First-principles data

Task: estimate the DFT-r2SCAN result for Ti2Ta (space group P6/mmm, hexagonal).
Answer: mean atoms-in-molecules (AIM) charge on Ti 0.65 e and mean atoms-in-molecules (AIM) charge on Ta -1.30 e